Calculations on Al on Hf's site next to F on O's site in monoclinic HfO2 in P21/c (charge +1, spin 1/2, on the O site with 3 Hf at a mean 2.08 Å, about C1 symmetry, nucleus: Hf with 6 O at 2.02 to 2.23 Å and 1 F at 2.21 Å, 2.19 Å from the atom with the most spin) with HSE06 hybrid DFT (remark: a lower, rearranged state exists; the isotropic part lacks core polarization) yield a hafnium-177 hyperfine interaction tensor eigenvalue closest to zero of -11.5 MHz, a ¹⁷⁷Hf HFC principal value Aii (second largest in magnitude) of -13.6 MHz and a principal component of A(¹⁷⁷Hf) with the largest absolute value of -14.8 MHz.
With HSE06 hybrid DFT, we obtain for an Al_Hf center in ordered Hf0.5Zr0.5O2 in Pc, No. 7 (polar orthorhombic phase, Hf and Zr in alternate (001) planes, charge 0, spin 1/2, about C1 symmetry, nucleus: Hf with 7 O at 2.04 to 2.27 Å, 3.73 Å from the atom with the most spin) (remark: a lower, rearranged state exists; the isotropic part lacks core polarization) a hafnium-177 hyperfine interaction tensor eigenvalue closest to zero of -3.66 MHz, a ¹⁷⁷Hf HFC principal value Aii (second largest in magnitude) of -3.98 MHz and a principal component of A(¹⁷⁷Hf) with the largest absolute value of -4.02 MHz.
With HSE06 hybrid DFT, we obtain for a Vac_Hf-H_i pair in hafnon (HfSiO4) (charge 0, spin 1/2, about C1 symmetry, nucleus: Hf with 8 O at 2.11 to 2.27 Å, 4.17 Å from the atom with the most spin) (remark: this charge is never the stable one; the isotropic part lacks core polarization) a hafnium-177 hyperfine interaction tensor eigenvalue closest to zero of -1.08 MHz, a ¹⁷⁷Hf HFC principal value Aii (second largest in magnitude) of -1.45 MHz and a principal component of A(¹⁷⁷Hf) with the largest absolute value of -1.56 MHz.